Simulation summary

According to DFT-PBEsol, GaBAl₃N₅ [Cm] has an average electronic part of the relative permittivity of 4.992 and a direction-averaged n(0) of 2.234.
At the DFT (r2SCAN) level, a neutral Te-on-Se antisite (site 2 of 5) in Cd8Se7Te [Pm] (32-atom cell) shows a calculated largest gap near EF of 1.104 eV and a calculated E_LUMO − E_HOMO of 1.104 eV.
According to PET-OMAD-S (machine-learned potential), a neutral Te vacancy (next to 2 Cd and 2 Mg) in Mg2CdZnTe4 [Pmm2] (32-atom cell, from the pure elements) has a formation energy of 2.6 eV.
At the MS0 level, a (100)-cut slab of Y₂AuSi₂ (yttrium gold silicide) (about 10 Å thick (on the ordered crystal's own axes), with La for the outermost Y) shows a density of electronic states g(E) within roughly 0.2 eV on either side of the Fermi level of 0.497 states/eV per atom.
According to PET-OMat-S (machine-learned potential), a Lu dopant on a La site (Lu_La) in fergusonite lanthanum niobate [C2/c] (1 in 4) has an energy of substitution of 0.2 eV.
At the PET-OMat-S+D3(BJ) (machine-learned potential) level, GaSi₂P [I4̄2d] shows an arithmetic mean of the Voigt and Reuss shear moduli of 54.53 GPa, a Young's modulus (Voigt–Reuss–Hill average) of 134.7 GPa, a c11 of 139.1 GPa, a c12 of 59.89 GPa, a c13 of 58.04 GPa and a c33 of 131.9 GPa.
According to hybrid DFT (HSE06), Al₅P₂AsSb₂ [R3m] has an atomic volume of 24 Å³ per atom.
At the optB88-vdW level, Ga substituting for Sn in TiSnSe4 [P-3m1] (1 in 8) (remark: doubtful: it includes the strain energy of another functional's geometry) shows an energy of substitution of 0.0 eV.
At the hybrid DFT (HSE06) level, neutral antisite Nb on the Ti sublattice (Nb_Ti) (site 1 of 4) in HfTi₄NbN₆ (hafnium titanium niobium nitride) [P4mm] (48-atom cell, from the pure elements) (remark: doubtful: it includes the strain energy of another functional's geometry) shows a formation energy of 1.3 eV.
At the DFT-PBEsol level, NaLi₂Nb₃Rh₃In₃ [Imm2] (remark: doubtful) shows an orientationally averaged effective hole mass (harmonic average) of 0.309 m₀.
At the MGGAC level, the (110) surface of Pt5Cu4 [I4/mmm] (11.4 Å film) shows a density of electronic states g(E) within roughly 0.2 eV on either side of the Fermi level of 0.800 states/eV per atom.
According to hybrid DFT (HSE06), Ag₇CuAu intermetallic [Cm] has a density of electronic states g(E) within roughly 0.4 eV on either side of the Fermi level of 0.220 states/eV per atom and a mixing energy relative to Ag₇Cu₂ and Ag₇Au₂ in the C2/m structure of -3.599 meV atom⁻¹.
At the HISS level, CaNi₂Ga₂ intermetallic [P4/nmm] shows a calculated VBM–CBM gap of 0.0 eV.
According to HISS, SnGe₆ (tin germanide) [P1̄] has a calculated largest gap near EF of 0.551 eV and a calculated E_LUMO − E_HOMO of 0.551 eV.
At the HISS level, the (001) face of AgInBi intermetallic [Immm] (11.7 Å film) shows a WF of 4.4 eV.
According to r²SCAN+D3(BJ), As₄SeS₃Br₄ [Cm] has an orientationally averaged effective hole mass (harmonic average) of 1.641 m₀.